NH₂NH on Ru(0001) at an initial Cp coverage of 1.9 nm⁻², supercell area of 1.59 nm² by r²SCAN+rVV10//rev-vdW-DF2 (remark: the same calculation in rev-vdW-DF2 missed its lab check on clean surfaces) => reaction energy of formation from gaseous NH₃ and gaseous H₂ 0.38 eV
an isolated pair of neutral Br and Cs atoms, lowest electronic state found, spin-unrestricted by scalar-relativistic r²SCAN => ⟨S²⟩ at 1.3 Å 2.00, ⟨S²⟩ at 1.4 Å 2.00, ⟨S²⟩ at 1.5 Å 0.00, ⟨S²⟩ at 1.6 Å 0.16, ⟨S²⟩ at 1.8 Å 0.00, ⟨S²⟩ at 2 Å 0.00
Al₀.₇₅Sc₀.₂₅N:As (wurtzite, 8.33% of anion sites substituted), zero pressure, one Al₃₆Sc₁₂N₄₄As₄ SQS by r²SCAN+rVV10 => static dielectric constant perpendicular to c at fixed strain 10.40, c-axis static dielectric constant, strain-clamped 14.62
diamond-cubic Ge (Fd-3m), interstitial W by HSE (remark: an unsure finite-size correction; a lower state may be missing; this method missed its lab check on levels) => ZPL position for hole capture by a center of charge 0 0.46 eV, relaxation energy for hole capture in charge state 0 0.47 eV, ⟨ħω⟩ (h⁺ capture, initial q = 0) 13 meV, lower bound to the Huang-Rhys S factor for hole capture at a centre in charge state 0 35.6, classical hole capture barrier (q = 0) 0.00 eV
Ni3Al (Pm-3m), Cl trapped at a vacancy of Ni, Cl next to 4 Ni and 4 Al by RPBE on rescaled r²SCAN geometries (remark: not checked against measurements; run without spin, though r2SCAN would give the crystal moments; the small cell strains the interstitial, raising its energy) => interstitial Cl–vacancy binding energy without zero-point correction (positive = attractive) 3.29 eV, trapping energy of interstitial chlorine at the vacancy (positive if trapping is favourable, including r2SCAN zero-point energy) 3.31 eV
isolated neutral Cl–Ar atom pair, spin treatment: unrestricted, state: lowest found by scalar-relativistic r²SCAN => N↑ − N↓ at 1 Å separation 1, N↑ − N↓ at 1.1 Å separation 1, N↑ − N↓ at 1.2 Å separation 1, N↑ − N↓ at 1.3 Å separation 1, N↑ − N↓ at 1.4 Å separation 1, N↑ − N↓ at 1.5 Å separation 1
IrAl (Pm-3m), free-standing 0.64 nm thick (110) film, 3 atomic layers, with 7.9 N atoms/nm² adsorbed in an ordered layer on the top face, 300 K, current along [1-10] by PBEsol + non-self-consistent spin-orbit coupling on rescaled r²SCAN geometries (remark: not checked against measurements) => G_ball/W 5.18 G₀/nm, ballistic conductance normalised to cross-sectional area 0.633 ×10¹⁵ S/m², per-area ballistic conductance ratio (G/A)/(G/A)_bulk 2.06, conductivity relative to bulk at the same constant relaxation time 1.15, ballistic conductance ratio G/G_clean (same crystallographic direction) 1.01
the gas-phase dissociative ionization e⁻ + NEtMe2 → CH3N(CH2)CH2CH3⁺ + H + 2 e⁻, parent molecule: ethyldimethylamine by ωB97M-V//ωB97X-D3(BJ) => thermochemical threshold at 0 K 9.26 eV
model SiOCH: methylated a-SiO₂, 2.8 Si-CH₃ nm⁻², 1.4 OH nm⁻², tricarbonyl(trimethylenemethane)ruthenium adsorbed on a full inhibitor layer of tris(dimethylamino)(methyl)silane (bound by SiMe(NMe2)3 + H* → SiC5H15N2* + C2H7N; 0.7 per nm²), surface cell area 1.45 nm² by HSE06-D3(BJ)//r²SCAN+rVV10 (remark: not checked against measurements; one patch of a glass that a learned potential made; the slab may have a lower form) => energy of molecular adsorption, with negative values meaning bound -0.63 eV
amorphous Al₂O₃ with 7.2 OH/nm², reaction SiH3Cl → SiH3* + Cl*, supercell area 1.11 nm², p_gas = 10 Pa by transition-state theory on optB88-vdW//r²SCAN+rVV10 (remark: r2SCAN+rVV10 missed its lab check on sticking probabilities; a lower path may exist; a product has no bond to the surface, and might desorb; includes a surface proton's move; one patch of a glass that a learned potential made; the product can fall back, so it assumes a further step that takes 1 s; the slab has a lower form; with estimated vibrations) => log10 of net reaction events per site per second at 150 °C, disregarding competing reactions -4.4, log10 of net reaction events per site per second at 250 °C, disregarding competing reactions -4.0, log10 of net reaction events per site per second at 350 °C, disregarding competing reactions -5.4, log10 of net reaction events per site per second at 450 °C, disregarding competing reactions -6.6
pristine W(110), reaction Hf(NMe2)4 → C8H23HfN4* + H* (by C-H scission; Hf(NMe2)4 = tetrakis(dimethylamido)hafnium) at a full inhibitor layer of methanesulfonic acid (bound by MeSO3H → CH3SO3* + ½ H2; 6.1 per nm²), less one molecule per cell,, surface cell area 1.48 nm² by r²SCAN+rVV10 (remark: an unconfirmed saddle; the inhibitors move aside, over an unknown barrier) => transition-state C–H distance (reacting atoms) 1.55 angstrom, transition-state H–W distance (reacting atoms) 1.95 angstrom, transition-state C–W distance (reacting atoms) 3.37 angstrom
otherwise clean GaAs(001)-c(4×4)α, reaction H* + H* → H2(g) (recombinative desorption) at the two atoms of one dimer (Ga-H and As-H), middle dimer in its block, cell area 1.28 nm² by r²SCAN+rVV10 (remark: not checked against measurements; the surface rearranged as it relaxed) => ΔE_rxn (separated products) 0.07 eV, ΔEr to the adsorbed product state, prior to desorption 0.00 eV, E_des of the gaseous product 0.07 eV